Simulation summary

PZT 50/50 (P4mm, tetragonal) by r2SCAN (remark: doubtful) -> mean electron mass 0.91 electron masses
MgCdZn$_2$O$_4$ (P3m1, trigonal), +2.25% (0001) biaxial strain by PBE (remark: doubtful: the gap is so narrow that the bands may be inverted) -> mean electron mass 0.14 electron masses
rhodium(III) oxide (R$\bar{3}$c, rhombohedral), +1.6% (0001) biaxial strain by r2SCAN -> mean electron mass 2.23 electron masses
Sc4InN5 (C2/m) by PBE -> mean electron mass 0.41 electron masses